Relaxed structures from a DFT study of Mg on In's site next to O on P's site in InP (F-43m)

They can include metastable forms and reference structures, such as a clean host or a free molecule. Learned potentials proposed many of the starting structures, and made any amorphous part.

A periodic cell (In127MgOP127), relaxed in r2SCAN:
256
Lattice="-11.8135 11.8135 11.8135 11.8135 -11.8135 11.8135 11.8135 11.8135 -11.8135" pbc="T T T"
In 11.848 8.907 -8.855
In 8.765 11.838 -8.715
P 7.382 7.389 -7.378
P 13.29 7.388 -7.38
P 10.329 10.338 -7.369
In 5.904 5.906 -5.902
In 11.824 5.912 -5.901
In 8.862 8.86 -5.891
In 5.853 11.815 -5.851
P 7.394 4.435 -4.436
P 4.428 7.384 -4.428
P 10.342 7.382 -4.424
P 7.374 10.339 -4.423
In 2.953 5.899 -2.952
In 8.864 5.907 -2.95
In 14.793 5.88 -2.954
In 11.824 8.86 -2.954
In 8.851 11.826 -2.954
In 5.902 8.858 -2.947
In 2.931 11.813 -2.931
In 5.873 14.802 -2.946
P 4.449 4.435 -1.484
P 10.341 4.429 -1.477
P 16.284 4.384 -1.493
P 1.472 7.373 -1.474
P 7.388 7.387 -1.477
P 13.306 7.372 -1.487
P 4.424 10.336 -1.472
P 10.338 10.343 -1.485
P 1.466 13.3 -1.462
P 7.364 13.309 -1.485
P 4.382 16.299 -1.487
In 2.973 2.933 -0.031
In 8.863 2.951 -0.003
In 14.77 2.956 -0.006
In 20.557 3.032 -0.015
In 5.915 5.908 -0.002
In 11.818 5.911 -0.005
In 17.676 5.938 -0.012
In 2.949 8.851 0
In 8.863 8.867 -0.004
In 0.002 11.81 0.008
In 5.903 11.82 -0.003
In 2.953 14.786 -0.001
In 2.974 20.646 0.011
O 22.291 0.368 0.402
P 7.39 -1.478 1.476
P 13.286 -1.475 1.475
P 19.165 -1.438 1.517
P 4.444 1.473 1.472
P 10.342 1.483 1.481
P 16.249 1.474 1.467
P 21.879 1.461 1.472
P 1.481 4.395 1.454
P 7.391 4.43 1.474
P 13.292 4.433 1.473
P 19.123 4.484 1.491
P 4.426 7.375 1.473
P 10.341 7.389 1.47
P 16.215 7.404 1.478
P 1.484 10.335 1.483
P 7.381 10.341 1.471
P -1.474 13.295 1.474
P 4.428 13.299 1.474
P 10.334 13.29 1.472
P 7.39 16.234 1.477
P 1.471 16.274 1.463
P -1.441 19.205 1.492
In -0.011 2.843 2.85
In 2.975 -0.028 2.936
In 14.762 0.007 2.948
In 5.913 2.95 2.947
In 2.945 5.881 2.935
In 8.867 5.908 2.946
In 0.001 8.851 2.946
In 5.901 8.859 2.943
In -2.946 11.81 2.944
In 0.008 14.778 2.939
In 11.81 -2.954 2.952
In 17.688 -2.965 2.976
In 8.863 0.003 2.952
In 11.811 2.97 2.963
In 17.682 2.972 2.964
In 14.747 5.923 2.958
In 11.803 8.875 2.953
In 2.965 11.814 2.959
In 8.864 11.808 2.953
In 5.911 14.764 2.957
In -2.959 17.717 2.968
In 2.958 17.729 2.954
P 4.45 -1.483 4.436
P 10.338 -1.475 4.43
P 16.226 -1.47 4.442
P 1.485 1.453 4.404
P 7.392 1.483 4.432
P 13.29 1.486 4.433
P -1.474 4.363 4.365
P 4.432 4.424 4.422
P 16.216 4.449 4.443
P 10.346 4.459 4.449
P 1.476 7.366 4.416
P 7.378 7.38 4.413
P 13.277 7.403 4.435
P -1.473 10.332 4.422
P 4.447 10.337 4.442
P 10.336 10.343 4.439
P -4.416 13.294 4.414
P 1.481 13.297 4.422
P 7.389 13.283 4.434
P -1.465 16.25 4.428
P 4.432 16.243 4.43
P 19.106 1.514 4.511
In 2.964 -2.955 5.907
In 8.863 -2.955 5.906
In 14.754 -2.96 5.914
In 0.006 0.006 5.906
In 5.918 0.002 5.907
In 11.814 0.001 5.907
In 2.949 2.941 5.883
In -2.961 2.971 5.918
In 8.867 2.963 5.905
In 14.743 2.975 5.923
In -0.012 5.864 5.86
In 5.906 5.906 5.894
In 17.703 5.92 5.916
In 11.805 5.959 5.942
In 8.845 8.848 5.897
In -2.95 8.855 5.902
In 2.949 8.851 5.892
In 14.731 8.875 5.937
In -5.886 11.809 5.884
In 0.002 11.815 5.894
In 5.939 11.806 5.931
In 8.868 14.727 5.939
In -2.948 14.768 5.901
In 2.964 14.762 5.907
In 5.915 17.707 5.913
P -7.342 13.301 7.346
P 13.288 -7.382 7.381
P 4.439 -4.438 7.385
P 10.337 -4.432 7.382
P 1.483 -1.475 7.381
P 7.392 -1.475 7.385
P 13.283 -1.477 7.39
P -1.48 1.481 7.379
P 4.434 1.481 7.375
P 10.339 1.481 7.384
P 16.201 1.495 7.416
P -4.442 4.446 7.39
P 1.475 4.421 7.364
P 7.388 4.443 7.382
P 13.271 4.458 7.401
P -1.469 7.36 7.355
P 4.432 7.383 7.376
P 10.344 7.46 7.428
P -4.422 10.334 7.376
P 1.475 10.332 7.37
P 7.436 10.338 7.419
P 13.256 10.349 7.423
P 10.358 13.246 7.415
P -1.472 13.29 7.376
P 4.438 13.276 7.385
P 1.483 16.237 7.383
P 7.395 16.226 7.391
In 2.945 5.907 8.843
In 8.888 5.917 8.839
In -0.004 8.85 8.84
In 5.894 8.888 8.836
In 8.87 -5.914 8.861
In 5.912 -2.953 8.857
In 11.81 -2.961 8.866
In 2.961 0.004 8.854
In 8.868 -0.001 8.863
In 0.001 2.956 8.853
In 5.914 2.955 8.851
In 11.808 2.959 8.865
In -2.95 5.914 8.857
In 14.685 6.002 8.874
In -5.905 8.87 8.863
In -2.95 11.811 8.854
In 2.946 11.809 8.854
In 5.978 14.686 8.861
In -5.894 14.769 8.854
In 0.001 14.765 8.857
In 11.512 9.188 8.984
In 9.135 11.569 8.959
P 10.331 -7.402 10.334
P 7.382 -4.434 10.333
P 4.433 -1.475 10.332
P 10.338 -1.48 10.345
P 1.48 1.48 10.329
P 7.387 1.48 10.334
P -1.477 4.43 10.331
P 4.426 4.431 10.323
P 10.335 4.442 10.34
P -4.425 7.386 10.334
P 1.474 7.382 10.327
P 7.369 7.383 10.31
P 13.169 7.544 10.297
P -7.385 10.336 10.33
P -1.473 10.329 10.329
P 4.426 10.34 10.337
P 7.509 13.171 10.295
P -10.28 13.289 10.286
P -4.423 13.287 10.332
P 1.476 13.288 10.334
Mg -11.521 11.576 11.554
In 11.809 -5.93 11.811
In 8.856 -2.961 11.817
In 2.939 -2.938 11.806
In -0.001 0.008 11.807
In 5.911 -0.001 11.809
In -2.953 2.95 11.807
In 2.953 2.953 11.811
In 8.863 2.956 11.81
In -5.894 5.895 11.807
In -0.002 5.906 11.808
In 5.887 5.895 11.818
In 11.836 5.941 11.767
In -2.95 8.856 11.816
In 2.943 8.863 11.806
In -5.905 11.805 11.805
In -0.004 11.814 11.81
In 5.919 11.836 11.779
In 8.672 8.704 12.009
P 10.336 -4.441 13.287
P 1.47 -1.465 13.287
P 7.379 -1.48 13.292
P 4.436 1.48 13.283
P 1.475 4.43 13.284
P 7.386 4.438 13.287
P -7.357 7.362 13.288
P -1.477 7.374 13.295
P 4.418 7.384 13.287
P -10.29 10.305 13.283
In 8.855 -5.911 14.769
In 5.895 -2.953 14.773
In 2.96 0.001 14.762
In -0.002 2.952 14.762
In 5.907 2.955 14.765
In -2.948 5.89 14.778
In 2.945 5.902 14.768
In -5.896 8.854 14.767
P 7.377 -4.432 16.246
P 1.489 1.487 16.229
P 4.433 4.435 16.239
P -4.423 7.373 16.248
P 1.471 7.381 16.242
P 4.415 -1.479 16.255
P -1.478 4.405 16.261
In 0.029 0.011 17.713
In 2.956 2.959 17.719
In -0.002 5.9 17.721
P 4.416 -4.411 19.206
In 2.993 0.026 20.63
In 0.023 2.93 20.681

A periodic cell (In127MgOP127), relaxed in HSE06:
256
Lattice="-11.8042 11.8042 11.8042 11.8042 -11.8042 11.8042 11.8042 11.8042 -11.8042" pbc="T T T"
In 8.963 11.923 -8.963
P 10.354 10.385 -7.451
P 7.391 7.388 -7.391
P 13.278 7.378 -7.378
P 7.433 13.299 -7.433
In 8.863 8.896 -5.952
In 5.91 5.912 -5.91
In 11.806 5.904 -5.906
In 5.938 11.805 -5.939
P 10.326 7.405 -4.456
P 4.452 13.278 -4.452
P 7.376 4.43 -4.431
P 13.283 4.427 -4.424
P 4.431 7.381 -4.431
P 7.391 10.337 -4.44
In 11.802 2.953 -2.952
In 2.956 5.897 -2.956
In 8.853 5.919 -2.97
In 5.909 8.857 -2.961
In 11.806 8.853 -2.955
In 2.965 11.805 -2.965
In 17.756 2.941 -2.908
In 14.765 5.895 -2.947
In 8.856 11.807 -2.946
In 5.897 14.758 -2.947
In 2.937 17.727 -2.937
P 7.375 1.476 -1.476
P 4.426 4.426 -1.474
P 10.325 4.437 -1.486
P 16.244 4.413 -1.467
P 1.477 7.372 -1.477
P 7.377 7.38 -1.479
P 13.284 7.374 -1.478
P 4.43 10.326 -1.48
P 10.33 10.327 -1.474
P 1.485 13.279 -1.485
P 7.376 13.281 -1.473
P 4.421 16.238 -1.477
P 1.464 19.205 -1.464
P 1.364 1.431 -1.364
P 19.255 1.45 -1.419
In 2.932 2.913 -0.051
In 5.892 0.003 0.003
In 14.75 2.948 0.003
In 8.852 2.954 -0.006
In 0.002 5.9 -0.002
In 5.9 5.898 -0.002
In 11.801 5.903 -0.002
In 2.951 8.85 -0.002
In 8.851 8.852 0.002
In 0.004 11.809 -0.004
In 5.901 11.802 0.003
In 2.95 14.759 0
In -0.003 17.716 0.003
Mg -0.277 0.277 0.277
P 1.364 -1.364 1.432
P 7.375 -1.476 1.476
P 19.255 -1.419 1.45
O -1.501 1.501 1.501
P 4.412 1.473 1.473
P 10.327 1.475 1.475
P 16.231 1.474 1.474
P 1.419 4.353 1.45
P 7.378 4.425 1.475
P 13.277 4.428 1.477
P 4.399 7.348 1.478
P -1.475 7.377 1.474
P 10.328 7.377 1.477
P 1.477 10.33 1.474
P 7.367 10.318 1.479
P -1.476 13.281 1.475
P 4.427 13.281 1.476
P 1.476 16.233 1.476
P -1.473 19.197 1.473
In -0.119 2.842 2.841
In 17.756 -2.908 2.941
In 2.932 -0.051 2.913
In 14.75 0.003 2.948
In 5.896 2.937 2.937
In 2.908 5.852 2.941
In -0.003 8.858 2.948
In -2.937 17.712 2.937
In 2.955 17.713 2.95
In 0.051 20.676 2.913
In 11.802 -2.952 2.953
In 8.852 -0.007 2.954
In 11.799 2.956 2.956
In 17.692 2.955 2.955
In -2.955 5.916 2.955
In 8.852 5.9 2.953
In 14.751 5.907 2.954
In 5.885 8.835 2.951
In 11.804 8.854 2.954
In -2.956 11.81 2.956
In 2.952 11.806 2.953
In 8.85 11.798 2.952
In 0.006 14.756 2.954
In 5.904 14.757 2.952
P 7.376 -4.431 4.43
P 13.283 -4.424 4.427
P 4.426 -1.474 4.426
P 10.325 -1.486 4.437
P 16.244 -1.467 4.413
P 1.419 1.45 4.353
P 7.378 1.475 4.425
P 13.277 1.477 4.428
P -1.495 4.371 4.371
P 4.416 4.413 4.414
P 10.332 4.438 4.438
P 16.228 4.43 4.43
P -4.43 7.38 4.43
P 1.467 7.365 4.413
P 7.374 7.373 4.428
P 13.281 7.383 4.434
P -1.477 10.331 4.428
P 4.424 10.325 4.427
P 10.328 10.328 4.429
P -4.438 13.276 4.438
P 1.486 13.283 4.437
P 7.379 13.28 4.426
P -1.476 16.23 4.425
P 4.431 16.232 4.43
In 5.91 -5.91 5.912
In 11.806 -5.906 5.904
In 2.956 -2.956 5.897
In 8.853 -2.97 5.919
In 14.765 -2.947 5.895
In 0.002 -0.002 5.9
In 5.9 -0.002 5.898
In 11.801 -0.002 5.903
In 2.908 2.941 5.852
In -2.955 2.955 5.916
In 8.852 2.953 5.9
In 14.751 2.954 5.907
In -5.91 5.91 5.91
In -0.001 5.866 5.866
In 5.892 5.894 5.894
In 11.8 5.924 5.924
In 2.947 8.843 5.895
In 8.854 8.849 5.909
In -2.954 8.857 5.907
In -5.925 11.809 5.924
In 0.002 11.807 5.903
In 5.906 11.802 5.904
In -2.953 14.756 5.9
In 2.97 14.755 5.919
P 4.399 1.478 7.348
P 13.278 -7.378 7.378
P 10.326 -4.456 7.405
P 4.431 -4.431 7.381
P 1.477 -1.477 7.372
P 7.377 -1.479 7.381
P 13.284 -1.478 7.374
P -1.475 1.474 7.377
P 10.328 1.477 7.377
P -4.43 4.43 7.38
P 1.467 4.413 7.365
P 7.374 4.428 7.373
P 13.281 4.434 7.383
P -7.384 7.384 7.384
P -1.474 7.352 7.352
P 4.423 7.373 7.373
P 10.338 7.412 7.412
P -4.434 10.327 7.383
P 1.478 10.324 7.374
P 7.378 10.33 7.379
P -7.412 13.27 7.411
P -1.477 13.28 7.377
P 4.456 13.282 7.405
In 2.951 -0.002 8.85
In 5.885 2.951 8.835
In 2.947 5.895 8.843
In 8.854 5.909 8.849
In -0.001 8.839 8.839
In 5.907 8.848 8.848
In -5.909 14.754 8.849
In 8.863 -5.952 8.896
In 5.909 -2.961 8.857
In 11.805 -2.955 8.853
In 8.851 0.002 8.852
In -0.003 2.948 8.858
In 11.804 2.954 8.854
In -2.954 5.907 8.857
In -5.923 8.867 8.867
In 11.773 8.929 8.929
In -8.929 11.836 8.929
In -2.955 11.804 8.854
In 2.954 11.803 8.853
In 8.891 11.753 8.872
P 7.391 -4.44 10.337
P 4.43 -1.48 10.326
P 10.331 -1.474 10.327
P 1.477 1.473 10.33
P 7.367 1.479 10.318
P -1.477 4.428 10.331
P 4.424 4.427 10.325
P 10.328 4.429 10.328
P -4.434 7.383 10.327
P 1.478 7.374 10.324
P 7.378 7.379 10.33
P -7.401 10.34 10.34
P -1.475 10.319 10.319
P 4.432 10.327 10.327
P 1.474 13.278 10.327
P 10.354 -7.451 10.385
P 10.373 10.441 10.441
In 5.938 -5.939 11.805
In 2.965 -2.965 11.805
In 8.856 -2.946 11.807
In 0.004 -0.004 11.809
In 5.901 0.003 11.802
In -2.956 2.956 11.81
In 2.952 2.953 11.806
In 8.85 2.952 11.798
In -5.925 5.924 11.809
In 0.002 5.903 11.807
In 5.906 5.904 11.802
In -8.929 8.929 11.836
In -2.955 8.854 11.804
In 2.954 8.853 11.803
In 8.891 8.872 11.753
In -0.005 11.8 11.8
In 5.904 11.803 11.803
In 8.963 -8.963 11.923
P 7.434 -7.434 13.299
P 4.452 -4.452 13.278
P 1.485 -1.485 13.279
P 7.376 -1.473 13.281
P -1.476 1.475 13.281
P 4.427 1.476 13.281
P -4.438 4.438 13.276
P 1.486 4.437 13.283
P 7.379 4.426 13.28
P -7.412 7.411 13.27
P -1.477 7.377 13.28
P 4.456 7.405 13.282
P 1.474 10.327 13.278
In 5.897 -2.947 14.758
In 2.95 0 14.759
In 0.006 2.954 14.756
In 5.904 2.952 14.757
In -2.953 5.9 14.756
In 2.97 5.919 14.755
In -5.909 8.849 14.754
P 4.421 -1.477 16.238
P 1.476 1.476 16.233
P -1.476 4.425 16.23
P 4.431 4.43 16.232
In 2.937 -2.937 17.727
In -0.003 0.003 17.716
In -2.937 2.937 17.712
In 2.955 2.95 17.713
P 1.464 -1.464 19.205
P -1.473 1.473 19.197
P -4.413 4.413 19.193
In 0.051 2.913 20.676

A periodic cell (In127MgOP127), relaxed in DD-r2SCAN (10.3% exact exchange):
256
Lattice="-11.784 11.784 11.784 11.784 -11.784 11.784 11.784 11.784 -11.784" pbc="T T T"
In 8.95 11.907 -8.951
P 7.378 7.376 -7.378
P 13.255 7.365 -7.365
P 10.336 10.369 -7.44
P 7.422 13.276 -7.422
In 5.899 5.902 -5.9
In 11.786 5.893 -5.895
In 8.848 8.882 -5.943
In 5.929 11.785 -5.93
P 7.363 4.423 -4.423
P 13.26 4.42 -4.416
P 4.423 7.368 -4.423
P 10.308 7.394 -4.449
P 7.378 10.319 -4.432
P 4.445 13.255 -4.445
In 2.951 5.887 -2.951
In 8.838 5.909 -2.965
In 5.898 8.842 -2.956
In 2.961 11.785 -2.961
In 11.782 2.948 -2.947
In 17.727 2.935 -2.901
In 14.74 5.885 -2.942
In 11.785 8.837 -2.949
In 8.84 11.787 -2.94
In 5.887 14.733 -2.941
In 2.931 17.697 -2.931
P 7.362 1.473 -1.474
P 4.418 4.419 -1.472
P 10.307 4.43 -1.484
P 16.216 4.405 -1.464
P 1.474 7.36 -1.474
P 7.364 7.368 -1.476
P 13.261 7.361 -1.475
P 4.422 10.309 -1.477
P 10.313 10.309 -1.471
P 1.483 13.256 -1.483
P 7.363 13.258 -1.47
P 4.412 16.211 -1.474
P 1.461 19.172 -1.461
P 1.36 1.429 -1.36
P 19.223 1.448 -1.415
In 2.927 2.909 -0.051
In 5.881 0.003 0.003
In 8.836 2.949 -0.007
In 14.724 2.943 0.003
In 0.002 5.89 -0.002
In 5.89 5.888 -0.002
In 11.781 5.893 -0.002
In 2.946 8.835 -0.001
In 8.836 8.837 0.002
In 0.004 11.789 -0.004
In 5.89 11.782 0.003
In 2.945 14.733 0
In -0.003 17.686 0.003
Mg -0.279 0.278 0.279
P 1.36 -1.36 1.43
P 19.223 -1.415 1.448
P 1.415 4.344 1.448
P 7.362 -1.474 1.474
O -1.498 1.497 1.497
P 4.404 1.471 1.471
P 10.309 1.473 1.473
P 16.203 1.472 1.472
P 7.365 4.418 1.473
P 13.254 4.421 1.474
P 4.39 7.334 1.476
P -1.472 7.365 1.472
P 10.311 7.365 1.475
P 1.474 10.313 1.471
P 7.354 10.3 1.477
P -1.473 13.258 1.473
P 4.419 13.258 1.473
P 1.473 16.205 1.474
P -1.471 19.164 1.471
In -0.123 2.833 2.833
In 11.782 -2.947 2.948
In 17.727 -2.902 2.935
In 2.927 -0.051 2.909
In 8.836 -0.007 2.949
In 14.724 0.003 2.943
In 5.886 2.932 2.932
In 2.901 5.841 2.935
In 8.837 5.89 2.948
In 14.725 5.897 2.949
In -0.003 8.843 2.943
In 5.874 8.819 2.946
In 11.784 8.839 2.95
In 2.947 11.786 2.948
In 8.834 11.777 2.947
In 0.006 14.731 2.949
In 5.893 14.732 2.947
In -2.933 17.681 2.932
In 2.95 17.682 2.945
In 0.051 20.64 2.909
In 11.778 2.951 2.951
In 17.661 2.95 2.951
In -2.951 5.906 2.951
In -2.951 11.789 2.951
P 1.415 1.448 4.344
P 7.363 -4.423 4.423
P 13.26 -4.416 4.42
P 4.418 -1.472 4.419
P 10.307 -1.484 4.43
P 16.216 -1.464 4.406
P 7.365 1.473 4.418
P 13.254 1.474 4.421
P -1.493 4.361 4.362
P 4.408 4.406 4.406
P 10.315 4.431 4.431
P 16.2 4.423 4.423
P -4.423 7.367 4.423
P 1.464 7.352 4.406
P 7.361 7.361 4.42
P 13.258 7.371 4.427
P -1.475 10.313 4.421
P 4.415 10.307 4.42
P 10.31 10.31 4.422
P -4.432 13.253 4.431
P 1.484 13.261 4.43
P 7.365 13.257 4.419
P -1.473 16.202 4.418
P 4.423 16.204 4.423
In 2.901 2.935 5.841
In 5.899 -5.9 5.902
In 11.786 -5.896 5.893
In 2.951 -2.951 5.887
In 8.838 -2.965 5.909
In 14.74 -2.942 5.885
In 0.002 -0.002 5.891
In 5.89 -0.002 5.889
In 11.781 -0.002 5.893
In 8.837 2.948 5.89
In 14.725 2.949 5.897
In -2.951 2.95 5.906
In -5.9 5.9 5.9
In -0.002 5.854 5.854
In 5.882 5.884 5.884
In 11.779 5.915 5.915
In -2.949 8.842 5.897
In 2.941 8.828 5.885
In 8.839 8.833 5.898
In -5.916 11.788 5.915
In 0.002 11.787 5.893
In 5.895 11.782 5.893
In -2.948 14.73 5.89
In 2.965 14.73 5.909
P 4.39 1.475 7.335
P -1.472 7.338 7.339
P 7.378 -7.378 7.376
P 13.255 -7.365 7.366
P 4.423 -4.424 7.369
P 10.308 -4.45 7.394
P 1.474 -1.475 7.36
P 7.364 -1.477 7.368
P 13.261 -1.475 7.361
P -1.472 1.472 7.365
P 10.311 1.474 7.365
P -4.423 4.423 7.368
P 1.464 4.405 7.352
P 7.361 4.42 7.361
P 13.258 4.427 7.371
P -7.372 7.371 7.371
P 4.415 7.36 7.361
P 10.32 7.4 7.4
P -4.427 10.31 7.371
P 1.475 10.306 7.361
P 7.365 10.312 7.366
P -7.4 13.247 7.4
P -1.475 13.257 7.365
P 4.449 13.259 7.394
In 5.898 -2.956 8.842
In 11.785 -2.949 8.837
In 2.946 -0.002 8.835
In 8.836 0.002 8.837
In -0.003 2.943 8.844
In 5.874 2.946 8.819
In 11.784 2.949 8.839
In -2.949 5.897 8.843
In 2.941 5.885 8.828
In 8.839 5.898 8.834
In -0.001 8.823 8.823
In 5.896 8.833 8.833
In -2.95 11.784 8.839
In 2.949 11.782 8.837
In -5.899 14.729 8.834
In 8.848 -5.943 8.883
In -5.914 8.852 8.853
In 11.751 8.915 8.915
In 8.875 11.733 8.856
In -8.916 11.816 8.915
P 7.378 -4.432 10.32
P 4.422 -1.478 10.309
P 10.313 -1.471 10.309
P 1.474 1.471 10.313
P 7.354 1.477 10.3
P -1.475 4.421 10.314
P 4.415 4.42 10.308
P 10.31 4.421 10.31
P -4.427 7.371 10.31
P 1.475 7.361 10.307
P 7.365 7.365 10.312
P -7.389 10.323 10.323
P -1.472 10.301 10.301
P 4.424 10.309 10.31
P 1.471 13.255 10.309
P 10.336 -7.44 10.369
P 10.354 10.424 10.424
In 8.875 8.856 11.733
In 5.929 -5.93 11.785
In 2.961 -2.961 11.785
In 8.84 -2.941 11.787
In 0.004 -0.004 11.789
In 5.89 0.003 11.782
In 2.947 2.948 11.786
In 8.834 2.947 11.777
In -2.951 2.951 11.79
In -5.916 5.915 11.788
In 0.002 5.893 11.787
In 5.895 5.893 11.782
In -2.95 8.839 11.784
In 2.949 8.837 11.783
In -8.916 8.915 11.816
In -0.005 11.78 11.78
In 5.893 11.782 11.782
In 8.951 -8.951 11.907
P -7.4 7.4 13.247
P 7.422 -7.423 13.277
P 4.445 -4.446 13.255
P 1.483 -1.483 13.256
P 7.363 -1.471 13.258
P -1.473 1.473 13.259
P 4.419 1.473 13.259
P -4.432 4.431 13.253
P 1.484 4.429 13.261
P 7.365 4.418 13.257
P -1.475 7.365 13.257
P 4.449 7.394 13.26
P 1.471 10.309 13.255
In 5.887 -2.942 14.733
In 2.945 0 14.734
In 0.006 2.949 14.731
In 5.893 2.946 14.732
In -2.948 5.89 14.731
In 2.965 5.909 14.73
In -5.899 8.833 14.729
P 4.412 -1.474 16.211
P 1.473 1.473 16.206
P -1.473 4.418 16.203
P 4.423 4.423 16.204
In 2.931 -2.931 17.697
In -0.003 0.003 17.686
In -2.933 2.932 17.682
In 2.95 2.945 17.682
P 1.461 -1.461 19.172
P -1.471 1.471 19.164
In 0.051 2.909 20.64
